Computed values

Hf<sub>4</sub>Ti<sub>4</sub>Ni<sub>3</sub>Pd [Pm]
functional: HSE
remark: doubtful: it includes the strain energy of another functional's geometry
excess enthalpy over a mechanical mixture of Pnma HfTiNi and Pnma HfTiPd: 3.716 meV per atom